Computed values

VFe2Al (space group Fm-3m), -1% biaxial strain in the (110) plane / SevenNet-l3i5 (machine-learned potential) / frequency of the lowest Γ-point optical mode (negative values denote imaginary frequencies) 205.1 1/cm